Calculated properties

| formula | system | theory | maximum power factor divided by relaxation time at 300 K [×10¹⁰ W/(m K² s)] | maximum power factor divided by relaxation time at 600 K [×10¹⁰ W/(m K² s)] | maximum power factor divided by relaxation time at 900 K [×10¹⁰ W/(m K² s)] |
|---|---|---|---|---|---|
| chernovite-(Y) (yttrium arsenate) | free holes | r²SCAN with spin–orbit coupling | 23 | 49 | 58 |